crystal, space group, method, result
Fe7MnN, No. 119, DFT-r2SCAN, volumetric mass density 7.39 g/cm3; energy relative to competing phases 117 meV atom⁻¹; atomisation energy per atom 4.53 eV/atom; DOS at the Fermi level 0.58 per eV per atom
NiTiB, No. 62, DFT-r2SCAN, maximum magnetic moment on an individual atom 0.15 Bohr magnetons; saturation magnetisation μ_0M_s 0.15 T; magnitude of the spin polarisation of the Fermi-level density of states 4 %; magnetic energy difference ΔE = E_other − EFM (lowest-energy other order) 2 meV per magnetic atom
Co2Ta4N, No. 227, DFT-r2SCAN, magnetic moment per atom 0.43 μ_B/atom
Cr2Se2Br, Pnma, DFT-r2SCAN, calculated band gap 0.00 eV
AuMn, No. 123, DFT-PBE, volumetric mass density 12.73 g/cm3; atomisation energy per atom 3.52 eV/atom; DOS at the Fermi level 0.48 per eV per atom
NaSiO3H, No. 1, r2SCAN+rVV10, magnetic moment per atom 0.00 μ_B/atom
BiPtLaSb, No. 129, DFT-r2SCAN, E_form -0.92 eV/atom
Cu3Cl4, P21/c, DFT-r2SCAN, atomic volume 21.4 A^3/atom